Simulation summary

HISS gives interstitial fluorine in low-density amorphous InGaZnO₄ (5.53 g/cm³) (at a site where it rests at charge -1 as a fluoride ion, with F bonded to Zn at 1.99 Å, In at 2.22 Å, Zn at 2.25 Å, In at 2.52 Å, Fermi level at the conduction band minimum, against ½F2) (remark: a learned potential made the glass; not checked against measurements; one site in one model) a formation energy (charge -1) of -3.98 eV.
r2SCAN+rVV10 predicts that the etch step (*O)2SiF2 + HBr(g) → (*O)SiBrF2 + *OH (HBr breaking the Si-O back bond; once the site has reacted with 1 HF) on amorphous SiO2 with 4.1 OH per nm² (at the Si that starts bonded to F at 1.57, F at 1.58, O at 1.60 and O at 1.61 Å, whose 1.61 Å bond breaks, 1.45 nm² cell) (remark: one patch of a glass that a learned potential made; one site of one small amorphous model; the surface is metastable, as it has a lower form) has a change in the cell's outward dipole (with the products adsorbed, from the surface before the step) of -0.05 e Å.